DFT results

α-cristobalite SiO$_{2}$(101) with a single-silanol surface concentration of 4.9 × 10¹⁴ cm⁻², reaction O-Si(SiCl3)Cl2* + tBuOH → O-Si(SiCl3)Cl(OtBu)* + HCl (co-reactant's ligand exchange; following O-H* + Si2Cl6 → O-Si(SiCl3)Cl2* + HCl; the grafted Si is bonded to one O of the surface; SiCl3 = trichlorosilyl), 1.63 nm² surface cell; transition-state theory on HSE06-D3(BJ)//r2SCAN+rVV10 (remark: r2SCAN+rVV10 missed its lab check on barriers; a higher saddle may lie on the way); log10 of the rate constant (s⁻¹) for reaction from the adsorbed state at 100 °C: 2.8; log10 of the rate constant (s⁻¹) for reaction from the adsorbed state at 200 °C: 4.8; log10 of the rate constant (s⁻¹) for reaction from the adsorbed state at 300 °C: 6.1; log10 of the rate constant (s⁻¹) for reaction from the adsorbed state at 400 °C: 7.1